DFT results

According to DFT-HSE06, Ir4Pt6Ni2CuAu3 (space group P1, #1) (under 1.5 GPa pressure) has a calculated band gap of 0.00 eV.

At the DFT-PBEsol level, FeNiSb (space group P-62m, #189) (remark: not the ground state) shows a magnetic moment of 0.69 μB/atom. As measured, FeNiSb (C1_b half-Heusler, F-43m) has a saturation moment per atom of 0.787 μB.

According to r²SCAN+rVV10, Si2SbTe2Se (space group Pm, #6) has a volume of 27.0 Å³/atom.

According to DFT-r2SCAN, La2CoIr3B4C2 (space group P42/nnm, #134) has a formation energy of -0.59 eV/atom.